In$_{4}$NP$_{2}$As [P3m1]; HSE06; C$_{44}$ 28.58 GPa; VRH Poisson's ratio 0.311; Vickers hardness H$_{V}$ from an empirical formula 4.788 GPa; isotropic aggregate V$_{P}$ 4.643 km/s; polycrystalline shear wave velocity 2.432 km/s; elastic Debye temperature θ$_{D}$ 282.2 K
Ni$_{2}$Ga$_{2}$Sn [P-3m1], biaxially strained by -3% in the (0001) plane; HSE06 (remark: without LO-TO splitting); highest optical phonon frequency at Γ 248 cm⁻¹
ScCuSi [P6$_{3}$/mmc], biaxially strained by +0.8% in the (0001) plane; r2SCAN (remark: without LO-TO splitting); highest optical phonon frequency at Γ 353 cm⁻¹
Zr$_{4}$GaSi [I422]; MACE-MPA-0 (machine-learned potential); average volume per atom 20 Å³/atom
Al$_{3}$Sn [Pm-3m]; WC (remark: doubtful); ⟨v$_{F}$⟩ 10.47 10⁵ m/s
CaZnGeSe4 [I-4]; r2SCAN; average volume per atom 28 Å³/atom
MgZnO2 [P4/nmm], -3% biaxial strain in the (001) plane; PET-OMat-S (machine-learned potential); E$_{strained}$ − E$_{unstrained}$ 15.00 meV/atom; mean in-plane stress (negative in compression) -8.802 GPa
MgTiAg$_{4}$ [Cmmm]; PBEsol; density of states N(E) averaged over approximately E$_{F}$ ± 0.4 eV 0.479 states/eV per atom
Lu$_{2}$CN$_{2}$O$_{2}$ [P6$_{3}$/mmc]; PBEsol; polycrystalline shear modulus in the Voigt-Reuss-Hill approximation 30.45 GPa; VRH Young's modulus 85.13 GPa; C$_{11}$ 199.9 GPa; C$_{12}$ 100.8 GPa; C$_{13}$ 96.74 GPa
Mg$_{2}$ZnCd$_{3}$Se$_{6}$ [P1]; r2SCAN; isotropic aggregate V$_{P}$ 3.987 km/s; polycrystalline shear wave velocity 1.911 km/s; elastic Debye temperature θ$_{D}$ 213.5 K
GeSi$_{4}$ [R-3m]; HSE06; computed lowest direct bandgap 1.950 eV
K$_{3}$Nb$_{2}$BiO$_{9}$ [P-3m1]; HSE06; average volume per atom 13 Å³/atom
GeSn$_{2}$S$_{5}$Se [P3m1]; MACE-MPA-0+D3(BJ) (machine-learned potential); C$_{44}$ 7.96 GPa; VRH Poisson's ratio 0.288
Ga$_{3}$P$_{2}$Sb [I-4m2]; r2SCAN; min. optical phonon freq. at Γ (imag. as negative) 70.75 cm⁻¹; average lattice thermal conductivity at room temperature 28.09 W m⁻¹ K⁻¹; 300 K lattice thermal conductivity (LTC) transverse to the c axis 32.00 W m⁻¹ K⁻¹; κ$_{l}$,avg (300 K, no isotope scattering) 29.23 W m⁻¹ K⁻¹
ZnTa2O6 [P42/mnm], -1.5% uniaxial strain along [001]; DD-r2SCANH; computed bandgap 5.1 eV; vs experiment: unstrained ZnTa2O6 (Pbcn): band gap 4.36 eV
CaIrRh [Imma], using the SrIrRh cell parameters; optB88-vdW; density of states N(E) averaged over approximately E$_{F}$ ± 0.2 eV 1.052 states/eV per atom